Simulation summary

With r2SCAN, we obtain for the (10-10) surface of Zr3Ir2PdAl3 in P-62m (6.2 Å film) a calculated band gap of 0.0 eV.
Calculations on the (10-10) surface plane of AgAu5 in No. 189 (thickness t = 4.3 Å) with PBEsol (remark: doubtful) yield a workfunction of 5.4 eV.
Calculations on Cd4SSe2Te in Amm2 with PET-OMat-S+D3(BJ) (machine-learned potential) yield a formation energy of -0.5 eV/atom.
Calculations on HgP2 in No. 33 with SevenNet-l3i5 (machine-learned potential) yield a formation energy of 0.0 eV/atom.
With optB86b-vdW, we obtain for hafnium-site bismuth (Bi(Hf)) in tetragonal strontium hafnium oxide (sublattice concentration 1/8) (remark: doubtful) a total spin moment per cell of 0.007 μB and a maximum spin magnetic moment on a single atom of 0.001 μB.
Calculations on In substituting for Mo in CrV2MoO6 in R3 (1 in 4) with SOGGA (remark: not the ground state; doubtful) yield a total spin moment per cell of 19 μB and a maximum spin magnetic moment on a single atom of 2.684 μB.
Calculations on a neutral Bi-on-Hf antisite in Hf6PtBi in Pm-3 (32-atom cell) with rev-vdW-DF2 yield an electronic density of states near the Fermi level (within about 0.4 eV) of 0.865 states/eV per atom.
Calculations on Co4RhRu3 in No. 25 with MACE-MPA-0 (machine-learned potential) yield a formation energy of 0.1 eV/atom.
Calculations on the (001) surface plane of Ru6Ta5Zr in No. 10 (thickness t = 6.8 Å) with r2SCAN yield an electronic density of states near the Fermi level (within about 0.2 eV) of 0.568 states/eV per atom.
With HSE06, we obtain for the (11-20) surface plane of Pb4S5Sn in No. 166 (thickness t = 4.2 Å) an electron affinity (EA) of 2.9 eV.
Calculations on aluminum-site cadmium (Cd(Al)) in AlMoW2 in No. 131 (sublattice concentration 1/8) with r2SCAN yield an electronic density of states near the Fermi level (within about 0.4 eV) of 0.375 states/eV per atom.
Calculations on CdHg4SeTe4 in P1 with PET-MAD-S 1.6 (machine-learned potential) yield a formation energy of -0.3 eV/atom.